Within G0W0@r2SCAN, with the vacuum from r2SCAN, a (112) slab of scheelite zirconium orthogermanate is found to have an ionization energy (G0W0) of 9.62 eV and an EA (G0W0) of 3.29 eV.